Calculated properties

| Formula | Symmetry | Case | Theory | Remark | Substitution energy E_sub [eV] |
|---|---|---|---|---|---|
| Tl2PbZrSe4 | C2/c | Sc substituting for Zr, 1 in 4 | DFT-PBEsol | - | -0.07 |
| In3AsSb2 | No. 115 | silicon-for-indium substitution (site 3 of 4), 1 in 12 | DFT-r2SCAN | doubtful | 1.42 |
| ordered InP0.75Sb0.25 | No. 25 | iron-for-indium substitution (next to 2 P and 2 Sb), 1 in 16 | r2SCAN+rVV10 | - | 1.29 |
| Ag2ZnSiO4 | No. 7 | arsenic-for-zinc substitution, 1 in 4 | DFT (LDA) | doubtful: it includes the strain energy of another functional's geometry | 2.44 |
| W2Rh9Ga | No. 123 | zirconium-for-tungsten substitution, 1 in 8 | GAM | doubtful: it includes the strain energy of another functional's geometry | -1.63 |
| Cu2In3 | P-3m1 | Zn substituting for In (11-fold site), 1 in 18 | DFT-PBEsol | - | -0.10 |
| ordered PtS1.5Se0.5 | - | antimony-for-sulfur substitution (site 3 of 3) in a sheet, 1 in 18 | DFT-PBEsol | - | 1.31 |
| Nb2PtSi2 | No. 127 | cobalt-for-platinum substitution, 1 in 6 | DFT-HSE06 | - | 1.38 |
| ordered In0.75Al0.25P0.625As0.375 | No. 1 | nitrogen-for-phosphorus substitution (site 3 of 5), 1 in 10 | PET-OMat-S (machine-learned potential) | - | 1.11 |
| Y2PtSi3 | No. 191 | cobalt-for-platinum substitution, 1 in 4 | DFT-r2SCAN | - | 1.75 |
| MgGa2SiN4 | I-42m | In substituting for Ga, 1 in 10 | DFT-PBEsol | - | 1.41 |
| reidite (ZrSiO4) | I41/a | La substituting for Zr, 1 in 4 | r2SCAN+D3(BJ) | - | 3.34 |